r2SCAN+U predicts that Ni2MgAsO6 (space group P1) (at T = 300 K) has a 50% thermal conductivity accumulation frequency of 93 cm^-1 and a 90% thermal conductivity accumulation frequency of 178 cm^-1.
r²SCAN gives AgCuF6 (space group P312) (at 300 K) a 50% thermal conductivity accumulation frequency of 66 cm^-1 and a 90% thermal conductivity accumulation frequency of 126 cm^-1.
r²SCAN gives copper(II) orthovanadate (space group P2_1/c) (at T = 300 K) a 50% thermal conductivity accumulation frequency of 61 cm^-1 and a 90% thermal conductivity accumulation frequency of 163 cm^-1.
r²SCAN predicts that La3TeO9B (space group P6_3) (at T = 300 K) has a 50% thermal conductivity accumulation frequency of 45 cm^-1 and a 90% thermal conductivity accumulation frequency of 129 cm^-1.
r²SCAN predicts that Ta (space group Im-3m) (at 300 K) has a 50% thermal conductivity accumulation frequency of 107 cm^-1 and a 90% thermal conductivity accumulation frequency of 141 cm^-1.
r²SCAN predicts that MgCuO2 (space group Cmme) (at T = 600 K) has a 50% thermal conductivity accumulation frequency of 101 cm^-1 and a 90% thermal conductivity accumulation frequency of 313 cm^-1.
r²SCAN gives Ga-1212 GaCu2EuSr2O7 (at T = 300 K) a 50% thermal conductivity accumulation frequency of 62 cm^-1 and a 90% thermal conductivity accumulation frequency of 274 cm^-1.
r²SCAN predicts that Al3Ca3SbSi2O14 (space group P321) (at T = 600 K) has a 50% thermal conductivity accumulation frequency of 189 cm^-1 and a 90% thermal conductivity accumulation frequency of 778 cm^-1.
r2SCAN+rVV10 gives MgKAs (space group P4/nmm) (at T = 600 K) a 50% thermal conductivity accumulation frequency of 66 cm^-1 and a 90% thermal conductivity accumulation frequency of 206 cm^-1.
r2SCAN+rVV10 predicts that ytterbium oxide chloride (space group R-3m) (at T = 600 K) has a 50% thermal conductivity accumulation frequency of 64 cm^-1 and a 90% thermal conductivity accumulation frequency of 131 cm^-1.
r²SCAN gives Al5CuSe8 (space group F-43m) (at T = 300 K) a 50% thermal conductivity accumulation frequency of 47 cm^-1 and a 90% thermal conductivity accumulation frequency of 122 cm^-1.
r²SCAN gives Ba2TiOF6 (space group Cc) (at 300 K) a 50% thermal conductivity accumulation frequency of 45 cm^-1 and a 90% thermal conductivity accumulation frequency of 712 cm^-1.
r²SCAN predicts that SrHfN2 (space group P4/nmm) (at 600 K) has a 50% thermal conductivity accumulation frequency of 80 cm^-1 and a 90% thermal conductivity accumulation frequency of 523 cm^-1.
r2SCAN+rVV10 gives Zr2SeS3 (space group Pmn21) (at 300 K) a 50% thermal conductivity accumulation frequency of 42 cm^-1 and a 90% thermal conductivity accumulation frequency of 123 cm^-1.
r²SCAN gives alpha-Sm2S3 (space group Pnma) (at 300 K) a 50% thermal conductivity accumulation frequency of 49 cm^-1 and a 90% thermal conductivity accumulation frequency of 124 cm^-1.
r²SCAN predicts that Sn2NiFeNb2 (space group I-42d) (at T = 300 K) has a 50% thermal conductivity accumulation frequency of 78 cm^-1 and a 90% thermal conductivity accumulation frequency of 178 cm^-1.